Q: What does PET-OMat-S (machine-learned potential) give for Hf₆CN₅ (space group P3̄m1, No. 164) (ε_[11̄00] = -0.5%, uniaxial)?
A: The E_strain is 0.301 meV per atom and the uniaxial tensile stress (negative in compression) is -1.665 GPa.

Task: estimate the LDA result for ordered In₀.₅Al₀.₅N (space group Pmc2₁, No. 26) (under biaxial strain of +2.4% in the (001) plane).
Answer: E_strain 14.87 meV per atom and mean in-plane stress σ∥ (positive = tensile) 7.666 GPa

Q: What does GFN1-xTB (tight binding) give for InGaAl2P4 (space group P3m1) (-1.5% biaxial strain in the (0001) plane)?
A: The E_strain is 4.774 meV per atom and the mean in-plane stress σ∥ (positive = tensile) is -2.281 GPa.

Task: estimate the PBE+D3(BJ) result for LiSi₂N₃ (space group Cmc2₁, No. 36) ([100]–[001] shear strain: +3.38%).
Answer: E_strain 3.621 meV per atom and σ_shear 3.558 GPa

Q: What does PBEsol give for LuYO₃ (space group R3c, No. 161) (ε_[112̄0] = -0.75%, uniaxial)?
A: The E_strain is 0.485 meV per atom and the uniaxial tensile stress (negative in compression) is -1.418 GPa.

Task: estimate the r2SCAN result for ZnHg₃CdMgTe₆ (space group P1, No. 1) (ε_[010] = +3.6%, uniaxial).
Answer: E_strain 5.534 meV per atom and uniaxial tensile stress (negative in compression) 1.508 GPa

Task: estimate the GFN1-xTB (tight binding) result for a two-dimensional structure of ordered WS₁.₅Se₀.₅ (uniaxial ΔL/L0 = +0.5% along the in-plane direction orthogonal to a shortest lattice vector).
Answer: E_strain 0.260 meV per atom and σ2D (uniaxial, tensile positive) 0.549 N/m

Task: estimate the MACE-MPA-0 (machine-learned potential) result for NiFeW₄B₄ (space group C2/m, No. 12) (under biaxial strain of -3% in the (100) plane).
Answer: E_strain 41.57 meV per atom and mean in-plane stress σ∥ (positive = tensile) -21.95 GPa

Task: estimate the PBEsol result for anatase (titanium dioxide) (under biaxial strain of +1.5% in the (001) plane).
Answer: E_strain 4.468 meV per atom and mean in-plane stress σ∥ (positive = tensile) 4.359 GPa

Task: estimate the MACE-MPA-0+D3(BJ) (machine-learned potential) result for marcasite-type ruthenium diphosphide (ε_[100] = +3%, uniaxial).
Answer: E_strain 9.938 meV per atom and uniaxial tensile stress (negative in compression) 7.484 GPa

Q: What does PBE give for SiO2 (space group C2/c) (-2.25% biaxial strain in the (001) plane, other dimensions held)?
A: The E_strain is 4.389 meV per atom and the mean in-plane stress σ∥ (positive = tensile) is -1.845 GPa.

Q: What does r2SCAN+D3(BJ) give for defect chalcopyrite cadmium gallium telluride (under biaxial strain of +1.2% in the (001) plane)?
A: The E_strain is 1.041 meV per atom and the mean in-plane stress σ∥ (positive = tensile) is 0.429 GPa.

Task: estimate the PBEsol result for YNbO₄ (yttrium niobate) (space group P2/c, No. 13) (under biaxial strain of +0.8% in the (001) plane).
Answer: E_strain 1.219 meV per atom and mean in-plane stress σ∥ (positive = tensile) 2.158 GPa

Q: What does GFN1-xTB (tight binding) give for Ga₂InN₃ (space group R3, No. 146) (under biaxial strain of +2.4% in the (0001) plane)?
A: The E_strain is 8.701 meV per atom and the mean in-plane stress σ∥ (positive = tensile) is 3.942 GPa.

Task: estimate the r2SCAN result for Zn₂CdMgO₄ (space group P3m1, No. 156) (under biaxial strain of +0.75% in the (0001) plane).
Answer: E_strain 0.744 meV per atom and mean in-plane stress σ∥ (positive = tensile) 1.293 GPa

Task: estimate the PBEsol result for HfSiO4 (space group F-43m) (-1.6% biaxial strain in the (001) plane).
Answer: E_strain 2.710 meV per atom and mean in-plane stress σ∥ (positive = tensile) -1.172 GPa

Task: estimate the RPBE result for half-Heusler SnAuSc (+3% axial strain along [001] at fixed cross-section).
Answer: E_strain 7.208 meV per atom and uniaxial tensile stress (negative in compression) 3.317 GPa

Q: What does SevenNet-l3i5 (machine-learned potential) give for a two-dimensional structure of CuMg₃Cl₈ (biaxially strained in plane by -0.8%)?
A: The E_strain is 0.706 meV per atom and the mean in-plane 2D stress (positive = tensile) is -0.378 N/m.

Q: What does rigid-ion Morse (force field) give for Mg₄GeSiO₈ (space group P3m1, No. 156) (ε_[0001] = +1.6%, uniaxial)?
A: The E_strain is 2.414 meV per atom and the uniaxial tensile stress (negative in compression) is 4.395 GPa.

Q: What does PET-OMat-S (machine-learned potential) give for WMoSi4 (space group C2/m) (+2% uniaxial strain along [100])?
A: The E_strain is 6.724 meV per atom and the uniaxial tensile stress (negative in compression) is 7.794 GPa.

Q: What does rigid-ion Morse (force field) give for ordered Ge₀.₂₅Si₀.₇₅O₂ (space group C2/m, No. 12) ((100) biaxial strain, ε∥ = +1.5%, ε⊥ = 0)?
A: The E_strain is 8.802 meV per atom and the mean in-plane stress σ∥ (positive = tensile) is 10.57 GPa.

Task: estimate the LDA result for CuAg (space group P3m1, No. 156) ((112̄0) biaxial strain, ε∥ = -2.25%, ε⊥ = 0) (remark: doubtful).
Answer: E_strain 16.30 meV per atom

Task: estimate the MACE-MPA-0 (machine-learned potential) result for NbSbO₅ (space group Cc, No. 9) (under biaxial strain of -2.4% in the (001) plane).
Answer: E_strain 10.20 meV per atom and mean in-plane stress σ∥ (positive = tensile) -5.632 GPa

Task: estimate the PBE result for Ba₂OI₂ (space group Cmmm, No. 65) (ε_[010] = +1%, uniaxial).
Answer: E_strain 0.198 meV per atom and uniaxial tensile stress (negative in compression) 0.208 GPa